First-principles data

HSE06 hybrid DFT gives Ag2KSbS3 in P-1 a calculated least direct gap of 2.70 eV.

PBE+U predicts that magnetoplumbite-type Fe12BaO19 (remark: the highest of several in any direction) has a LO phonon at Γ of 640 cm⁻¹.